Simulation summary

crystal; symmetry; case; theory; lowest zone-center optical phonon frequency (negative if imaginary) [cm^-1]; direction-averaged optical dielectric constant; long-wavelength index of refraction (isotropic average); refractive index difference ne − no
KSn₂Cl₅; I4/mcm; P = 1 GPa; r²SCAN; 28.66; 4.072; 2.018; -0.264